Computed values

- ordered Zr0.5Ti0.5Si in #26, (010) slab, 5.2 Å film: PBE WF 3.9 eV